Simulation summary

Q: What does r²SCAN+U (on a learned potential's structures, which DFT didn't relax again where its forces were small, with any size correction from that potential's own relaxations) give for SnVO4 [Cmmm] (remark: here with no correction for the supercell's size)?
A: The migration barrier for interstitial Cu along the easiest path is 0.212 eV.

Q: What does r²SCAN (on a learned potential's structures, which DFT didn't relax again where its forces were small, with any size correction from that potential's own relaxations) give for barium manganese oxide (Ba3Mn2O8) [R-3m]?
A: The migration barrier for interstitial Cu along the easiest path is 0.583 eV.

Task: estimate the r²SCAN (on a learned potential's structures, which DFT didn't relax again where its forces were small, with any size correction from that potential's own relaxations) result for PaVO5 [C2/c].
Answer: migration barrier for interstitial Cu along the easiest path 0.328 eV

Q: What does r²SCAN (on a learned potential's structures, which DFT didn't relax again where its forces were small, with any size correction from that potential's own relaxations) give for HfGeO4 [I41/a] (remark: here with no correction for the supercell's size)?
A: The migration barrier for interstitial Cu along the easiest path is 0.771 eV.